Computed values

crystal & symmetry & system & functional & remark & calculated energy gap [eV] \\
\hline
AlBN$_2$ & Cm & P = 3 GPa & rev-vdW-DF2 & - & 2.94 \\
In2SnI4 & C2/m & at 1.5 GPa & HSE06 & - & 1.02 \\
YAgTe2 & P-3m1 & - & HSE06 & - & 1.23 \\
Zn$_2$KBS$_3$Cl$_2$ & R32 & - & HSE06 & - & 4.28 \\
Ti$_3$VSi$_2$Ge$_2$ & Pm & in the ZrTi$_3$Si$_2$Ge$_2$ lattice & HSE06 & - & 0.00 \\
ordered MgS$_{0.5}$Te$_{0.5}$ & R3m & +3% (0001) biaxial strain & TASK & - & 3.83 \\
ordered Sn$_{0.25}$Si$_{0.25}$Ge$_{0.5}$ & R3m & - & PBEsol+SOC & - & 0.00 \\
Zn$_2$WSc$_3$ & P4/mmm & - & HSE12s & doubtful: it relaxed to a cell whose proportions differ from the given one's by over 8% & 0.00 \\